strontium rhodium ruthenium oxide Sr₁₀RhRu₄O₂₀ (space group I4/m, No. 87); r2SCAN meta-GGA; magnetic moment 0.26 μB per atom